Computed values

- VTiO4 [I-4m2]: r²SCAN volume 11.1 Å³/atom
- Ru5AgCo4 [P4/mmm], +2% uniaxial strain along [100]: GGA-PBEsol density of states within about 0.2 eV of the Fermi level 1.238 states/eV per atom, spin polarisation near the Fermi level -10.82 %, largest spin moment on one atom 0.938 μB, energy relative to the unstrained cell 4.642 meV/atom, uniaxial stress, positive in tension 6.045 GPa
- CI2Se4 [Pna21], at 6 GPa: PET-OMat-S+D3(BJ) (machine-learned potential) volume 23.2 Å³/atom
- C4O2Se4 [P21/c], +0.75% biaxial strain in the (010) plane: HSE06+D3 lattice constant a 4.226 Å, lattice constant b 12.15 Å, lattice constant c 8.085 Å, density 3.184 g/cm³, mean distance to the nearest neighbour 1.500 Å, shortest distance from O to its first shell of neighbours 1.201 Å